First-principles data

When TlPuVCl6 (P-31c) is calculated with r2SCAN+U, the ⟨V_Bader⟩(Tl) is 34.2 Å3, the ⟨V_Bader⟩(Pu) is 20.7 Å3, the ⟨V_Bader⟩(V) is 11.5 Å3 and the ⟨V_Bader⟩(Cl) is 33.2 Å3. When Li2CeSnCl8 (P-1) is calculated with r2SCAN+rVV10, the heat of formation is -1.92 eV atom⁻¹. We ran r2SCAN+rVV10 on MnS2 (P21/m, #11) and found that its effective hole mass for density of states calculations is 1.0 m₀, its 300 K effective density of valence-band states N_V is 2.5e+19 cm⁻³ and its separation of the two highest valence bands in the VBM spin channel is 0.02 eV. We ran r2SCAN+U on CrMn2NaCl8 (P2/m, #10) and found that its 300 K effective density of valence-band states N_V is 1.5e+20 cm⁻³, its separation of the two highest valence bands in the VBM spin channel is 0.15 eV and its splitting between the highest spin-up and highest spin-down valence states is 0.72 eV. When Rb3CeSc2S6 (C2/m) is calculated with r2SCAN+rVV10, the Ce local moment is 0.99 μB. When Cs3LaSm2Te6 (C2/m) is calculated with r2SCAN+rVV10 shifted to the HSE06 gap (remark: 4f levels left out), the computed excess of the optical onset over the energy gap is 0.67 eV, the threshold energy for direct absorption of 10 per micrometer is 2.76 eV, the direct-transition absorption coefficient α(589 nm) is 0.00 per μm and the photovoltaic efficiency limit of a 0.5 μm film from direct optical transitions is 7.0 %. We ran r2SCAN on AuMgBa2 (Amm2, #38) and found that its average QTAIM charge of Ba is 1.00 e, its average QTAIM charge of Mg is 0.12 e and its average QTAIM charge of Au is -2.11 e. We ran r2SCAN on Sc6SiAs2S3 (C2/m, #12) and found that its arsenic 4p occupation number per atom is 4.1, its centroid of the occupied As 4p PDOS (E_F = 0) is -3.33 eV, its sulfur 3p occupation number per atom is 4.8 and its centroid of the occupied S 3p PDOS (E_F = 0) is -5.18 eV. When Au2S (Pn-3m, #224) is calculated with r2SCAN shifted to the HSE06 gap + SOC, the direct-transition absorption coefficient α(589 nm) is 0.00 per μm and the photovoltaic efficiency limit of a 0.5 μm film from direct optical transitions is 11.8 %. We ran r2SCAN+rVV10 on C18H9N5 (P-1, #2) and found that its mean atomic volume is 10.2 A^3/atom. We ran HSE06 on BaCu2(PO4)2·H2O (P212121, #19) and found that its computed lowest direct bandgap is 4.02 eV. When RbScP2S6 (Fdd2) is calculated with r2SCAN+rVV10, the heat of formation is -1.03 eV atom⁻¹. We ran r2SCAN shifted to the HSE06 gap on AlFeCrHf (F-43m, #216) and found that its direct-transition absorption coefficient α(589 nm) is 12 per μm and its photovoltaic efficiency limit of a 0.5 μm film from direct optical transitions is 18.9 %. When LaRhAs2 (R-3m) is calculated with HSE06, the computed VBM–CBM gap is 0.00 eV. When Y2Ir2Cu (C2/c) is calculated with r2SCAN, the mean atomic volume is 19.6 A^3/atom. When PdY4PSe2 (P2/m, #10) is calculated with r2SCAN, the density of states at the Fermi energy is 0.52 per eV per atom.